crystal  symmetry  case  method  remark  result
Ge3Sn2C3  Fmm2  -  r2SCAN  -  lattice constant a 7.245 Å; lattice constant b 7.148 Å; lattice constant c 10.15 Å; density 6.206 g/cm³; mean distance to the nearest neighbour 2.124 Å; mean distance from Sn to its 3 nearest neighbours 2.218 Å
intermetallic MnGaSn  I4/mmm  -  v2-sregTM  -  density of states within about 0.2 eV of the Fermi level 0.456 states/eV per atom; spin polarisation near the Fermi level 32.49 %; largest spin moment on one atom 2.387 μB
Ti3Pd5  P4/mmm  Sn substituting for Pd (next to 2 Pd and 8 Ti), 1 in 20  SevenNet-l3i5 (machine-learned potential)  -  substitution energy 0.40 eV
intermetallic SrCuZn3(100)  Cmcm  12.0 Å thick  HSEsol  doubtful: it includes the strain energy of another functional's geometry  surface energy 0.89 J/m2
dicobalt boride (Co2B)  I4/mcm  Na dopant on a Co site, 1/16 substitution  HSE06  doubtful: the cell isn't fully relaxed  density of states within about 0.4 eV of the Fermi level 0.193 states/eV per atom; spin polarisation near the Fermi level 17.59 %; net spin moment of the cell 24.16 μB; largest spin moment on one atom 2.013 μB
intermetallic ZrAgAl  -  thin film exposing the (001) face, thickness t ≈ 11 Å (ordered-cell indices), Au substitution at the outermost Ag sites  PBEsol  -  density of states within about 0.2 eV of the Fermi level 0.643 states/eV per atom
intermetallic Fe4Rh5Zn(110)  P4/mmm  4.2 Å thick  PBEsol+DMFT  -  largest lasting moment of a d shell in the paramagnet 2.965 μB; largest instantaneous moment of a d shell 3.095 μB
In4GaAsSb4(100)  Imm2  9.0 Å thick  HISS  -  electron affinity 3.85 eV
barium strontium manganese fluoride BaSrMn2F12  R-3m  -  RS-DDH  -  computed band gap 6.86 eV
ScMoO2  R-3m  (11-20) surface, 6.0 Å film  HSE06  doubtful: it includes the strain energy of another functional's geometry  surface energy 0.07 J/m2
orthorhombic copper germanate  -  Sb dopant on a Ge site, with 12.5% antimony  LDA  not the ground state  computed gap between filled and empty levels 0.000 eV
intermetallic Hf8Sn(100)  I4/mmm  9.5 Å thick  r2SCAN  -  mean distance to the nearest neighbour 3.045 Å; distance between the film's outermost nuclei 7.754 Å; shortest distance between two atoms 2.991 Å
HfTiSe3Te  Pm  nanosheet, 2 ML  LDA  doubtful  work function 5.30 eV
intermetallic CoNi3Cu2(11-20)  P3m1  3.7 Å thick  HSE06  -  work function 4.26 eV
yttrium aluminum germanide YAlGe  I4/mmm  Cd dopant on an Al site, 1/10 substitution  optB88-vdW  doubtful: it includes the strain energy of another functional's geometry  substitution energy 0.35 eV
ScTiAg4  P4/mmm  Pt substituting for Ag (next to 5 Ag, 4 Sc and 1 Ti), 1 in 16  MS0  doubtful: it includes the strain energy of another functional's geometry  substitution energy -1.44 eV
vanadium(V) oxide (V2O5)  C2/m  -  r2SCAN  -  lattice constant a 11.46 Å; lattice constant b 3.545 Å; lattice constant c 4.395 Å
intermetallic VRh  P4/mmm  Zr dopant on a vanadium site, 1/16 substitution  vdW-DF3-opt2  -  density of states within about 0.4 eV of the Fermi level 1.086 states/eV per atom
yttrium iron silicide Y3Fe4Si4  I-43m  neutral Y-on-Fe antisite, supercell size: 33 atoms, reference: pure elements  PET-OMat-S (machine-learned potential)  -  formation energy 3.57 eV
Y8Te  P-62m  neutral Xe interstitial, 27-atom cell  r2SCAN  -  density of states within about 0.4 eV of the Fermi level 1.059 states/eV per atom
vanadium ruthenium silicide VRu3Si2  P4/mmm  (110) face, 4.1 Å thick  HSE06  -  magnetic moment 0.18 μB/atom
intermetallic WPt5  R32  neutral Pt vacancy (next to 9 Pt and 3 W), in the tungsten-rich limit, using a cell of 24 atoms  PET-OMat-S (machine-learned potential)  -  formation energy 1.06 eV
gadolinium cuprate (Gd2CuO4)  I4/mmm  (100) face, 5.8 Å thick  PBEsol  -  mean distance to the nearest neighbour 2.068 Å; distance between the film's outermost nuclei 3.940 Å; shortest distance between two atoms 1.874 Å
SrN  C2/m  (010) surface, 9.3 Å film  optB88-vdW  doubtful: it includes the strain energy of another functional's geometry  surface energy 1.09 J/m2